Calculated properties

Crystal; Space group; System; Method; Refractive index at 589 nm with excitons; observed
wurtzite aluminum nitride; P63mc, hexagonal; -1% strain applied along the [0001] axis; HSE06+BSE; 2.204; unstrained AlN (wurtzite, P63mc): refractive index 2.15 (300 K, infrared)
C; Fd-3m; +3% biaxial strain in the (110) plane, other dimensions held; HSE06+BSE; 2.540; unstrained C (diamond, Fd-3m): refractive index 2.417 (visible light)
wurtzite zinc(II) selenide; P63mc, hexagonal; -1% biaxial strain parallel to (11-20); G0W0+BSE; 2.675; unstrained ZnSe (F-43m): refractive index 2.4 (at 2500 nm)
CdSnSiO5; C2/c; -; HSE06+BSE; 1.882; -
wurtzite MgSe; P63mc; -; HSE06+BSE; 2.400; MgSe (phase not stated): refractive index 2.44 (at 589 nm)
rhombohedral InScO3; R3c, rhombohedral; -; HSE06+BSE; 2.220; -
tetragonal BeZnS2; P-4m2, tetragonal; -; HSE06+BSE; 2.561; -
rock-salt magnesia; -; -2% strain applied along the [001] axis; G0W0+BSE; 1.746; unstrained MgO (periclase, Fm-3m): refractive index 1.74 (visible light)
Li2PbGeS4; I-42m; -; HSE06+BSE; 3.139; -
GaAlN2; R3m; -1% uniaxial strain along [11-20]; HSE06+BSE; 2.373; -
Mg2GeO4; Fd-3m; -1.5% uniaxial strain along [001]; G0W0+BSE; 1.759; unstrained Mg2GeO4 (spinel, Fd-3m): refractive index 1.768 (at 589 nm)
Ca2SF2; P-3m1; -; HSE06+BSE; 2.006; -
rhombohedral InGa3O6; R-3, rhombohedral; in the InAl3O6 lattice; HSE06+BSE; 1.996; -
orthorhombic InAl2N3; Imm2, orthorhombic; +0.5% biaxial strain parallel to (010); HSE06+BSE; 2.416; -
monoclinic MgLa2HfO6; C2/m, monoclinic; -; HSE06+BSE; 2.166; -
tetragonal AlO (aluminum(II) oxide); I4/mmm, tetragonal; -; G0W0+BSE; 2.146; -
orthorhombic SrSnO3 (strontium stannate); Cmcm, orthorhombic; +1.6% strain applied along the [100] axis; HSE06+BSE; 2.071; -
trigonal MgZnO2; P-3m1, trigonal; -; HSE06+BSE; 1.956; -
monoclinic YScGe2O7; C2, monoclinic; biaxially strained by -2.4% in the (001) plane, cell otherwise fixed; HSE06+BSE; 1.938; -
Mg2ZnO3; P3m1; at 6 GPa; HSE06+BSE; 1.860; -
monoclinic Mg3ZnO4; C2/m, monoclinic; +1.6% biaxial strain parallel to (010); HSE06+BSE; 1.925; -
tetragonal BeSe (beryllium selenide); P4/nmm, tetragonal; -; HSE06+BSE; 2.552; -
Al2Ge2O7; C2/m; -; HSE06+BSE; 1.893; -
rhombohedral Ba2SSe; R-3m, rhombohedral; -; HSE06+BSE; 2.558; -
akimotoite (MgSiO3); R-3; +1.5% uniaxial strain along [1-100]; HSE06+BSE; 1.797; unstrained MgSiO3 (enstatite): refractive index 1.65 (approximate average index)
rhombohedral ZnHfO3; R3c, rhombohedral; -; HSE06+BSE; 2.116; -
LaHfSbO6; P312; -; HSE06+BSE; 2.022; -
wurtzite BeS; P63mc; +2% biaxial strain in the (0001) plane, other dimensions held; HSE06+BSE; 2.478; -
monoclinic Ca2AlGaSb2O10; C2, monoclinic; -; HSE06+BSE; 1.911; -
cubic perovskite strontium metasilicate; -; +1.5% strain applied along the [110] axis; HSE06+BSE; 1.997; unstrained SrSiO3 (monoclinic): refractive index 1.637 (at 589 nm, larger of two listed indices)
orthorhombic HfGeO4 (hafnium germanate); Cmmm, orthorhombic; under 20 GPa; HSE06+BSE; 2.049; -
cotunnite (lead dichloride); -; -; HSE06+BSE; 2.484; refractive index 2.199 (cotunnite, at 589 nm)